First-principles data

Crystal; Case; Functional; Remark; Site-averaged Zn 1s binding energy shift ΔEB neglecting final-state effects for the 39 atoms with a first coordination shell of 4 O, relative to the overall Zn average [eV]; Site-averaged Zn 1s binding energy shift ΔEB neglecting final-state effects for the 8 atoms with a first coordination shell of 5 O, relative to the overall Zn average [eV]
indium zinc oxide (amorphous, 1 In per 2 Zn); 48 Zn atoms, defect-free, melt-quenched sample 3; r²SCAN; "not checked against measurements; a learned potential made the glass"; 0.03; -0.12